Computed values

BaCaTe2 (space group I41/amd) | r2SCAN+rVV10 | magnetization M: 0.00 Bohr magnetons per atom
As2 Na2 Pt1 (space group P2<sub>1</sub>/c) | DFT-r2SCAN | magnetization M: 0.00 Bohr magnetons per atom
Fe(OH)2F (space group C2221) | DFT-r2SCAN | magnetization M: 0.00 Bohr magnetons per atom
Hg3 I1 Te1 (space group C2/m) | rev-vdW-DF2 | magnetization M: 0.00 Bohr magnetons per atom
Cs1 F6 Mn1 Zn1 (space group Imma) | DFT-r2SCAN | magnetization M: 0.00 Bohr magnetons per atom
K1 Mo1 O6 V1 (space group P2<sub>1</sub>) | r2SCAN+rVV10 | magnetization M: 0.00 Bohr magnetons per atom
Ir16 Mn10 P3 (space group I4/mmm) | DFT-r2SCAN | magnetization M: 0.00 Bohr magnetons per atom
Ce2TiO6 (space group Ccce) | DFT-r2SCAN | magnetization M: 0.00 Bohr magnetons per atom
CuTa3Se6 (space group P-62m) | DFT-r2SCAN | magnetization M: 0.00 Bohr magnetons per atom
Co1 Sc2 (space group I4/mcm) | DFT-r2SCAN | magnetization M: 0.00 Bohr magnetons per atom
WB12 (space group Fm-3m) | DFT-PBE | magnetization M: 0.00 Bohr magnetons per atom
Fe1 Na2 O5 P1 (space group Pbcn) | DFT-r2SCAN | magnetization M: 0.00 Bohr magnetons per atom
Br1 Cl1 Cs2 (space group Cmmm) | DFT-PBE | magnetization M: 0.00 Bohr magnetons per atom
Ga1 Li1 Y1 (space group P-62m) | DFT-PBE | magnetization M: 0.00 Bohr magnetons per atom
Ba3MoO6 (space group R-3) | DFT-HSE06 | magnetization M: 0.00 Bohr magnetons per atom
O1-NiO2 (space group P-3m1) | DFT-r2SCAN | magnetization M: 0.00 Bohr magnetons per atom
Be4 Nb1 Ti1 (space group F-43m) | DFT-r2SCAN | magnetization M: 0.00 Bohr magnetons per atom
Os9Ir (space group R3m) | DFT-r2SCAN | magnetization M: 0.00 Bohr magnetons per atom
C4 F2 Pb1 (space group P-1) | r2SCAN+rVV10 | magnetization M: 0.00 Bohr magnetons per atom
BaGeO3 (space group P212121) | DFT-HSE06 | magnetization M: 0.00 Bohr magnetons per atom
Ba1 O5 Pt1 Sm2 (space group P4/mbm) | DFT-PBE (remark: 4f moments left out) | magnetization M: 0.00 Bohr magnetons per atom
B3 Ge1 Na2 (space group R-3m) | DFT-r2SCAN | magnetization M: 0.00 Bohr magnetons per atom
Rh5 Sn4 Zr4 (space group P-43m) | DFT-r2SCAN | magnetization M: 0.07 Bohr magnetons per atom
Ba1 Ge4 K1 Ru4 (space group F222) | DFT-r2SCAN | magnetization M: 0.00 Bohr magnetons per atom
O3 P2 (space group P2<sub>1</sub>/m) | DFT-PBE | magnetization M: 0.00 Bohr magnetons per atom
Ca1 H7 La1 Mg1 (space group I4mm) | DFT-r2SCAN | magnetization M: 0.00 Bohr magnetons per atom
Cl1 Fe1 O4 W1 (space group P4/nmm) | DFT-r2SCAN | magnetization M: 0.00 Bohr magnetons per atom
Nb2 Pt1 V1 (space group Ama2) | DFT-PBE | magnetization M: 0.11 Bohr magnetons per atom
Ca2La2Ni2O7 (space group C2/m) | r2SCAN+U | magnetization M: 0.00 Bohr magnetons per atom
Re1 Ta2 V1 (space group P4/mmm) | DFT-r2SCAN | magnetization M: 0.00 Bohr magnetons per atom
F3 Mn1 Na1 (space group P1) | DFT-HSE06 | magnetization M: 0.67 Bohr magnetons per atom
O2 Se1 Sm2 (space group P-3m1) | DFT-r2SCAN (remark: 4f moments left out) | magnetization M: 0.00 Bohr magnetons per atom